Simulation summary

With DFT (r2SCAN), we obtain for potassium diffusing interstitially in hexagonal lanthana (path: the lowest for long-range travel within one plane, charge +1) (remark: not checked against measurements) a migration barrier of 1.31 eV, a migration volume (positive if pressure raises the barrier) of 22.9 Å³, a slope of the migration barrier with tensile biaxial strain in the (001) plane of 291 meV/%, a slope of the migration barrier with tensile strain under uniaxial stress along [100] (minimum over orientations) of 3 meV/% and a slope of the migration barrier with tensile strain under uniaxial stress along [100] (maximum over orientations) of 122 meV/%.
Calculations on the gas-phase reaction W((CH3)3CN)2(N(CH3)2)2 → W((CH3)3CN)(N(CH3)2)2 + (CH3)3CN with optB88-vdW//PBE0-D3(BJ) (remark: not checked against measurements; a species has a lower, rearranged form) yield a reaction enthalpy at 298 K of 524.0 kJ/mol.
Calculations on an O atom (bonded to 1 In and 2 Zn; 2.82 Å from the defect) at interstitial H (charge -1; as H on metal; nearest metals Zn at 1.6 Å, Zn at 1.7 Å, Ga at 2.3 Å, Zn at 2.8 Å and In at 3.1 Å) in amorphous In-Ga-Zn oxide (In:Ga:Zn = 1:3:6) with DFT (r2SCAN) (remark: such values missed their lab check; a learned potential made the glass; usually not the lowest form at this charge) yield a quadrupole coupling C_Q of ¹⁷O of 3.99 MHz and a field-gradient asymmetry η of 0.13.
Calculations on the reaction H* + H* → H2(g) (recombinative desorption; both atoms leave one Ge atom) with both atoms from the first of two neighbouring top atoms that aren't dimerised (GeH-H and GeH-H) on H-covered Ge(001)-2×1 (2.56 nm² cell) with RPBE//r²SCAN+rVV10 (remark: not checked against measurements; includes a rearrangement after desorption) yield a desorption energy of the gaseous product of -0.37 eV.
Calculations on IrCuAl2 [Cmme] (r2SCAN structure, axes a < c < b) with DFT (PBEsol) yield a mean Fermi velocity of 5.46 ×10⁵ m/s.
Calculations on the reaction Ru(PhEt)(Et-chd·H)* + H2 → Ru(Et-chd·H)(H2)* + PhEt (with further changes of bonds) on methylated amorphous SiO2 (a model of SiOCH), with 2.8 Si-CH3 and 1.4 OH per nm², carrying the product of O-H* + Ru(PhEt)(Et-chd) → O-Ru(PhEt)(Et-chd·H)* (A = 1.45 nm² per cell) with HSE06-D3(BJ)//r²SCAN+rVV10 (remark: not checked against measurements; a structure isn't fully relaxed; one patch of a glass that a learned potential made; other bonds change too; the slab may have a lower form) yield a reaction energy (from the separated reactants to the adsorbed products) of -0.28 eV, a reaction energy (from the separated reactants to the separated products) of 0.33 eV and a desorption energy of the gaseous product of 0.61 eV.
With ωB97M-V/SMD//B3LYP-D4, we obtain for the aqueous cleavage of the Si-C bond of SiF3-CH3 (a cluster model of a low-k organosilicate) by HF2⁻ (3 further explicit waters, etchant at 1 mol/L, associative path) (remark: this method missed its lab check) a gas-phase electronic part of the Gibbs energy barrier at 25 °C of 65.9 kJ/mol, a continuum solvation part of the Gibbs energy barrier at 25 °C of -20.5 kJ/mol, a zero-point part of the Gibbs energy barrier at 25 °C of 5.2 kJ/mol, a thermal enthalpy part of the Gibbs energy barrier at 25 °C of -2.2 kJ/mol and an entropic (-TΔS) part of the Gibbs energy barrier at 25 °C of 58.8 kJ/mol.
Calculations on Fe on Si's site in 4H-SiC [P63mc] (4H polytype, charge 0, spin 2, on the hexagonal site of Si, about Cs symmetry, nucleus: Si with 4 C at 1.88 to 1.90 Å, 3.07 Å from the atom with the most spin, mean of 2 alike) with r²SCAN on HSE06 geometries yield a net spin on the atom (in its Voronoi cell) of 0.010 electrons.